| Formula | Symmetry | Case | Theory | net spin moment [μ_B/atom] |
|---|---|---|---|---|
| Fe3ZnC | Pm-3m | +0.8% biaxial strain in the (001) plane | LDA | 0.82 |
| Cu2MnF8 | P21/c | - | PBE+U | 0.46 |